DFT results

compound & space group & theory & result \\
\hline
MgAl2(AsO4)2(OH)2·8H2O & P-1 & r2SCAN & main component Vzz of the EFG tensor at Mg 0.42 ×10²¹ V/m²; EFG asymmetry parameter η at the Mg site 0.61; absolute value of the nuclear quadrupole coupling constant of magnesium 2.04 MHz; highest ν_NQR(Mg) 0.575 MHz; main component Vzz of the EFG tensor at As -2.57 ×10²¹ V/m²; EFG asymmetry parameter η at the As site 0.24 \\
C6H3Ag2ClO4S & P21/c, no. 14 & r2SCAN+rVV10 & main component Vzz of the EFG tensor at S -2.25 ×10²¹ V/m²; EFG asymmetry parameter η at the S site 0.68; absolute value of the nuclear quadrupole coupling constant of sulfur 3.78 MHz; highest ν_NQR(S) 2.03 MHz; main component Vzz of the EFG tensor at Cl 35.2 ×10²¹ V/m²; EFG asymmetry parameter η at the Cl site 0.08 \\
Cu2Mg4Y & P42/mnm, no. 136 & r2SCAN & main component Vzz of the EFG tensor at Cu 1.96 ×10²¹ V/m²; EFG asymmetry parameter η at the Cu site 0.43; absolute value of the nuclear quadrupole coupling constant of copper 10.4 MHz; highest ν_NQR(Cu) 5.36 MHz \\
Cl5CuMn & C2/c, no. 15 & r2SCAN+U+rVV10 & main component Vzz of the EFG tensor at Cu -13.5 ×10²¹ V/m²; EFG asymmetry parameter η at the Cu site 0.04; absolute value of the nuclear quadrupole coupling constant of copper 71.7 MHz; highest ν_NQR(Cu) 35.9 MHz; main component Vzz of the EFG tensor at Mn 4.33 ×10²¹ V/m²; EFG asymmetry parameter η at the Mn site 0.22 \\
FeMn3Ta2 & R-3m, no. 166 & r2SCAN & main component Vzz of the EFG tensor at Ta -3.85 ×10²¹ V/m²; EFG asymmetry parameter η at the Ta site 0.80; absolute value of the nuclear quadrupole coupling constant of tantalum 295 MHz; highest ν_NQR(Ta) 59.0 MHz; main component Vzz of the EFG tensor at Mn -1.66 ×10²¹ V/m²; EFG asymmetry parameter η at the Mn site 0.08 \\
Nb3Fe8Ga & P3m1 & r2SCAN & main component Vzz of the EFG tensor at Ga 0.10 ×10²¹ V/m²; EFG asymmetry parameter η at the Ga site 0.00; absolute value of the nuclear quadrupole coupling constant of gallium 0.417 MHz; highest ν_NQR(Ga) 0.209 MHz \\
Hg2I4Rb2Sn & I4/mmm, no. 139 & r2SCAN+rVV10 & main component Vzz of the EFG tensor at I 22.5 ×10²¹ V/m²; EFG asymmetry parameter η at the I site 0.23; absolute value of the nuclear quadrupole coupling constant of iodine 375 MHz; highest ν_NQR(I) 111 MHz \\
Pd6Pt5Zr & Immm, no. 71 & r2SCAN & main component Vzz of the EFG tensor at Zr 3.13 ×10²¹ V/m²; EFG asymmetry parameter η at the Zr site 0.43; absolute value of the nuclear quadrupole coupling constant of zirconium 13.3 MHz; highest ν_NQR(Zr) 3.87 MHz \\
Ba3Mg4Si4 & Immm & r2SCAN & main component Vzz of the EFG tensor at Mg 0.61 ×10²¹ V/m²; EFG asymmetry parameter η at the Mg site 0.54; absolute value of the nuclear quadrupole coupling constant of magnesium 2.92 MHz; highest ν_NQR(Mg) 0.833 MHz \\
As5Cu4U2 & I4/mmm, no. 139 & r2SCAN & main component Vzz of the EFG tensor at Cu 0.27 ×10²¹ V/m²; EFG asymmetry parameter η at the Cu site 0.09; absolute value of the nuclear quadrupole coupling constant of copper 1.41 MHz; highest ν_NQR(Cu) 0.708 MHz \\
Nd2V2O4(SeO3)4·H2O & C2/c, no. 15 & r2SCAN & main component Vzz of the EFG tensor at V 2.57 ×10²¹ V/m²; EFG asymmetry parameter η at the V site 0.94; absolute value of the nuclear quadrupole coupling constant of vanadium 3.23 MHz; highest ν_NQR(V) 0.627 MHz; main component Vzz of the EFG tensor at H 4.08 ×10²¹ V/m²; EFG asymmetry parameter η at the H site 0.11 \\
KPrP4O12 & P21 & r2SCAN & main component Vzz of the EFG tensor at K 2.15 ×10²¹ V/m²; EFG asymmetry parameter η at the K site 0.64; absolute value of the nuclear quadrupole coupling constant of potassium 3.13 MHz; highest ν_NQR(K) 1.67 MHz \\